Calculated properties

RPBE gives diffusion of F along the Σ9 (114)[1$\bar{1}$0] symmetric tilt grain boundary of fcc Rh (remark: the same calculation in r2SCAN missed its lab check) a Q along [1$\bar{1}$0] (formation + migration) of 1.02 eV, a Q along [22$\bar{1}$] (formation + migration) of 2.07 eV, a change in diffusion activation energy from bulk to boundary (direction of lowest activation energy) of -1.31 eV and a ΔQ + E$_{seg}$ for the direction of lowest activation energy, with ΔQ = Q$_{gb}$ − Q$_{bulk}$ of -2.07 eV.

RPBE predicts that S diffusion along the coincidence interface of Cu(001) with TiN(001) (matched at 13:9 surface cells, rotated by 33.7°, TiN strained by 1.5% and 1.5%) (remark: the same calculation in r2SCAN missed its lab check; an idealized interface) has a Q along [110] (formation + migration) of 0.78 eV, a Q along [$\bar{1}$10] (formation + migration) of 0.78 eV, a change in diffusion activation energy from bulk to boundary (direction of lowest activation energy) of -0.50 eV and a ΔQ + E$_{seg}$ for the direction of lowest activation energy, with ΔQ = Q$_{gb}$ − Q$_{bulk}$ of -1.76 eV.

RPBE gives Re diffusion along the coincidence interface of Mo(110) with Ti-terminated TiN(111) (matched at 14:13 surface cells, rotated by 0.8°, TiN strained by 0.2% and -2.7%) (remark: the same calculation in r2SCAN missed its lab check; an idealized interface) a Q along [$\bar{1}$11] (formation + migration) of 3.84 eV and a Q along [1$\bar{1}$2] (formation + migration) of 3.84 eV.

DFT-PBEsol predicts that H diffusion along the coincidence interface between Cu (111) and the N-terminated (0001) face of WC-type TaN (matched at 4:3 surface cells, rotated by 30°, TaN strained by -0.6% and -0.6%) (remark: the same calculation in r2SCAN missed its lab check; an idealized interface) has a Q along [$\bar{1}$01] (formation + migration) of 0.81 eV, a Q along [1$\bar{2}$1] (formation + migration) of 0.81 eV, a change in diffusion activation energy from bulk to boundary (direction of lowest activation energy) of 0.41 eV and a ΔQ + E$_{seg}$ for the direction of lowest activation energy, with ΔQ = Q$_{gb}$ − Q$_{bulk}$ of -0.02 eV.

DFT (r2SCAN) gives Cl diffusion in bulk hcp Ru (remark: this method missed its lab check) a diffusion activation energy Q, including any defect formation of 4.01 eV.

DFT-PBEsol predicts that Si diffusion along the coincidence interface of Rh(111) with O-terminated α-quartz SiO2(0001) (matched at 13:4 surface cells, rotated by 13.9°, SiO2 strained by -1.5% and -1.5%) (remark: the same calculation in r2SCAN missed its lab check; an idealized interface; metastable, as the host can rebuild around the defect; may depend on the cell's width) has a Q along [$\bar{1}$01] (formation + migration) of 2.93 eV, a Q along [1$\bar{2}$1] (formation + migration) of 2.93 eV, a change in diffusion activation energy from bulk to boundary (direction of lowest activation energy) of -0.31 eV and a ΔQ + E$_{seg}$ for the direction of lowest activation energy, with ΔQ = Q$_{gb}$ − Q$_{bulk}$ of -3.10 eV.

RPBE predicts that Si solute diffusion along the fcc-Al Σ7 (321)/[$\bar{1}$11] symmetric tilt GB (remark: the same calculation in r2SCAN missed its lab check) has a Q along [$\bar{1}$11] (formation + migration) of 0.81 eV, a Q along [1$\bar{4}$5] (formation + migration) of 0.81 eV, a change in diffusion activation energy from bulk to boundary (direction of lowest activation energy) of -0.31 eV and a ΔQ + E$_{seg}$ for the direction of lowest activation energy, with ΔQ = Q$_{gb}$ − Q$_{bulk}$ of -0.59 eV.

DFT-PBEsol gives antimony diffusion along the Σ5 (210)[001] symmetric tilt grain boundary in fcc iridium (remark: the same calculation in r2SCAN missed its lab check) a Q along [001] (formation + migration) of 2.59 eV, a Q along [1$\bar{2}$0] (formation + migration) of 3.08 eV, a change in diffusion activation energy from bulk to boundary (direction of lowest activation energy) of -1.50 eV and a ΔQ + E$_{seg}$ for the direction of lowest activation energy, with ΔQ = Q$_{gb}$ − Q$_{bulk}$ of -2.77 eV.

DFT-PBEsol predicts that interfacial diffusion of O at the Mo(110)/Ru(0001) coincidence interface (matched at 15:16 surface cells, rotated by 24.7°, Ru strained by 3% and 0.9%) (remark: the same calculation in r2SCAN missed its lab check; an idealized interface) has a Q along [$\bar{1}$11] (formation + migration) of 0.87 eV and a Q along [1$\bar{1}$2] (formation + migration) of 0.87 eV.

RPBE gives Si diffusion along the Σ19 (116)[1-10] symmetric tilt grain boundary in bcc W (remark: the same calculation in r2SCAN missed its lab check) a Q along [1$\bar{1}$0] (formation + migration) of 1.48 eV and a Q along [33$\bar{1}$] (formation + migration) of 4.22 eV.

RPBE predicts that Re diffusion along the Σ9 (114)[1-10] symmetric tilt grain boundary in bcc Mo (remark: the same calculation in r2SCAN missed its lab check) has a Q along [1$\bar{1}$0] (formation + migration) of 2.49 eV, a Q along [22$\bar{1}$] (formation + migration) of 2.65 eV, a change in diffusion activation energy from bulk to boundary (direction of lowest activation energy) of -1.56 eV and a ΔQ + E$_{seg}$ for the direction of lowest activation energy, with ΔQ = Q$_{gb}$ − Q$_{bulk}$ of -2.09 eV.

DFT (r2SCAN) predicts that N transport along the (10$\bar{1}$1)/[1$\bar{2}$10] symmetric tilt grain boundary in hexagonal close-packed Ti (remark: this method missed its lab check) has a Q along [1$\bar{2}$10] (formation + migration) of 2.17 eV, a Q along [10$\bar{1}$$\bar{2}$] (formation + migration) of 2.49 eV, a change in diffusion activation energy from bulk to boundary (direction of lowest activation energy) of -0.34 eV and a ΔQ + E$_{seg}$ for the direction of lowest activation energy, with ΔQ = Q$_{gb}$ − Q$_{bulk}$ of -0.40 eV.

DFT-PBEsol predicts that Al solute diffusion along the fcc-Cu Σ7 (321)/[$\bar{1}$11] symmetric tilt GB (remark: the same calculation in r2SCAN missed its lab check) has a Q along [$\bar{1}$11] (formation + migration) of 1.18 eV, a Q along [1$\bar{4}$5] (formation + migration) of 1.18 eV, a change in diffusion activation energy from bulk to boundary (direction of lowest activation energy) of -0.80 eV and a ΔQ + E$_{seg}$ for the direction of lowest activation energy, with ΔQ = Q$_{gb}$ − Q$_{bulk}$ of -0.98 eV.

DFT-PBEsol gives H diffusion along the coincidence interface between Rh (111) and the Ta-terminated (0001) face of WC-type TaN (matched at 16:13 surface cells, rotated by 13.9°, TaN strained by 1.5% and 1.5%) (remark: the same calculation in r2SCAN missed its lab check; an idealized interface) a Q along [$\bar{1}$01] (formation + migration) of 0.64 eV, a Q along [1$\bar{2}$1] (formation + migration) of 0.64 eV, a change in diffusion activation energy from bulk to boundary (direction of lowest activation energy) of 0.15 eV and a ΔQ + E$_{seg}$ for the direction of lowest activation energy, with ΔQ = Q$_{gb}$ − Q$_{bulk}$ of -0.19 eV.

DFT-PBEsol predicts that H diffusion along the coincidence interface of Ru(0001) with N-terminated wurtzite AlN(000-1) (matched at 4:3 surface cells, rotated by 30°, AlN strained by 0.5% and 0.5%) (remark: the same calculation in r2SCAN missed its lab check; an idealized interface) has a Q along [2$\bar{1}$$\bar{1}$0] (formation + migration) of 0.53 eV, a Q along [01$\bar{1}$0] (formation + migration) of 0.53 eV, a change in diffusion activation energy from bulk to boundary (direction of lowest activation energy) of -0.05 eV and a ΔQ + E$_{seg}$ for the direction of lowest activation energy, with ΔQ = Q$_{gb}$ − Q$_{bulk}$ of -0.03 eV.

RPBE predicts that W diffusion along the coincidence interface of Mo(110) with β-Si3N4(0001) (matched at 15:2 surface cells, rotated by 19.5°, Si3N4 strained by 3.6% and 1.5%) (remark: the same calculation in r2SCAN missed its lab check; an idealized interface) has a Q along [$\bar{1}$11] (formation + migration) of 3.69 eV, a Q along [1$\bar{1}$2] (formation + migration) of 3.69 eV, a change in diffusion activation energy from bulk to boundary (direction of lowest activation energy) of -0.52 eV and a ΔQ + E$_{seg}$ for the direction of lowest activation energy, with ΔQ = Q$_{gb}$ − Q$_{bulk}$ of -0.55 eV.

DFT (r2SCAN) predicts that Cl diffusion along the coincidence interface of Rh(111) with β-Si3N4(0001) (matched at 25:3 surface cells, rotated by 30°, Si3N4 strained by 2% and 2%) (remark: this method missed its lab check; an idealized interface) has a Q along [$\bar{1}$01] (formation + migration) of 3.22 eV, a Q along [1$\bar{2}$1] (formation + migration) of 3.22 eV, a change in diffusion activation energy from bulk to boundary (direction of lowest activation energy) of 0.49 eV and a ΔQ + E$_{seg}$ for the direction of lowest activation energy, with ΔQ = Q$_{gb}$ − Q$_{bulk}$ of -1.96 eV.

DFT-PBEsol gives P diffusion along the coincidence interface of Cu(111) with Si-terminated 3C-SiC(111) (matched at 13:9 surface cells, rotated by 13.9°, SiC strained by -1.4% and -1.4%) (remark: the same calculation in r2SCAN missed its lab check; an idealized interface) a Q along [$\bar{1}$01] (formation + migration) of 2.28 eV and a Q along [1$\bar{2}$1] (formation + migration) of 2.28 eV.

DFT (r2SCAN) predicts that migration of cobalt in the plane of the coincidence interface between Rh(111) and the Ti-terminated (111) face of TiN (matched at 16:13 surface cells, rotated by 13.9°, TiN strained by -0.4% and -0.4%) (remark: this method missed its lab check; an idealized interface) has a Q along [$\bar{1}$01] (formation + migration) of 3.13 eV, a Q along [1$\bar{2}$1] (formation + migration) of 3.13 eV, a change in diffusion activation energy from bulk to boundary (direction of lowest activation energy) of -0.31 eV and a ΔQ + E$_{seg}$ for the direction of lowest activation energy, with ΔQ = Q$_{gb}$ − Q$_{bulk}$ of -0.33 eV.

RPBE predicts that O solute diffusion along the fcc-Au Σ7 (321)/[$\bar{1}$11] symmetric tilt GB (remark: the same calculation in r2SCAN missed its lab check) has a Q along [$\bar{1}$11] (formation + migration) of 0.32 eV, a Q along [1$\bar{4}$5] (formation + migration) of 0.38 eV, a change in diffusion activation energy from bulk to boundary (direction of lowest activation energy) of -0.24 eV and a ΔQ + E$_{seg}$ for the direction of lowest activation energy, with ΔQ = Q$_{gb}$ − Q$_{bulk}$ of -0.56 eV.

DFT-PBEsol gives Si self-diffusion along the Σ5 (001) twist grain boundary in diamond-cubic Si (charge 0) (remark: not checked against measurements) a Q along [310] (formation + migration) of 2.81 eV and a Q along [$\bar{1}$30] (formation + migration) of 2.88 eV.

RPBE predicts that O diffusion along the coincidence interface between Ir (111) and the Ta-terminated (0001) face of WC-type TaN (matched at 16:13 surface cells, rotated by 13.9°, TaN strained by 2.7% and 2.7%) (remark: the same calculation in r2SCAN missed its lab check; an idealized interface) has a Q along [$\bar{1}$01] (formation + migration) of 2.60 eV, a Q along [1$\bar{2}$1] (formation + migration) of 2.60 eV, a change in diffusion activation energy from bulk to boundary (direction of lowest activation energy) of -0.03 eV and a ΔQ + E$_{seg}$ for the direction of lowest activation energy, with ΔQ = Q$_{gb}$ − Q$_{bulk}$ of -4.29 eV.

DFT-PBEsol predicts that W diffusion along the coincidence interface of Mo(110) with Si-terminated 3C-SiC(111) (matched at 6:5 surface cells, rotated by 19.5°, SiC strained by 2.3% and 0.2%) (remark: the same calculation in r2SCAN missed its lab check; an idealized interface; may depend on the cell's width) has a Q along [$\bar{1}$11] (formation + migration) of 3.43 eV, a Q along [1$\bar{1}$2] (formation + migration) of 3.43 eV, a change in diffusion activation energy from bulk to boundary (direction of lowest activation energy) of -1.05 eV and a ΔQ + E$_{seg}$ for the direction of lowest activation energy, with ΔQ = Q$_{gb}$ − Q$_{bulk}$ of -1.04 eV.

DFT (r2SCAN) predicts that S diffusion along the coincidence interface of Ru(0001) with Si-terminated 3C-SiC(111) (matched at 4:3 surface cells, rotated by 30°, SiC strained by 1.4% and 1.4%) (remark: this method missed its lab check; an idealized interface) has a Q along [2$\bar{1}$$\bar{1}$0] (formation + migration) of 2.17 eV, a Q along [01$\bar{1}$0] (formation + migration) of 2.17 eV, a change in diffusion activation energy from bulk to boundary (direction of lowest activation energy) of -0.82 eV and a ΔQ + E$_{seg}$ for the direction of lowest activation energy, with ΔQ = Q$_{gb}$ − Q$_{bulk}$ of -2.25 eV.